{"formula": "substitutional B on the Si site with added H near the HfO2/Si(001) interface", "case": "0.0 Å deep in a-HfO2 from interface 1 (top (001) surface of Si)", "xc": "HSE06 hybrid DFT", "remark": "one site in one model; includes a wider rearrangement of the stack; the passivant doesn't stay bonded at the defect; binding against interstitial H probably comes from the glass's unlike sites, not an attraction; not checked against measurements", "binding energy with respect to the hydrogen interstitial 7.9 Å deep in the silicon (positive when bound) for a Fermi level in the middle of the silicon band gap [eV]": 2.00}